Simulation summary

[r2SCAN] InGaZnO4 (amorphous, quench rate = 270 K/ps), O atom (bonded to 1 In, 1 Ga and 1 Zn; 4.00 Å from the defect) at an O vacancy (charge +2; the missing O was bonded to 1 In and 2 Zn; nearest metals Zn at 1.9 Å, Zn at 2.3 Å, In at 2.4 Å, Zn at 3.3 Å and In at 3.3 Å) (remark: such values missed their lab check; a learned potential made the glass): quadrupole coupling C_Q of ¹⁷O = 6.36 MHz, field-gradient asymmetry η = 0.27